When tetragonal InPtRh2 (I4/mmm, no. 139) is calculated with r2SCAN, the calculated band gap is 0.00 eV.

When orthorhombic Mn3SiC (Cmcm, no. 63) is calculated with r2SCAN, the field gradient Vzz (Si) is 2.78 ×10²¹ V/m², the field gradient's asymmetry (Si) is 0.63, the field gradient Vzz (C) is -0.69 ×10²¹ V/m² and the field gradient's asymmetry (C) is 0.44.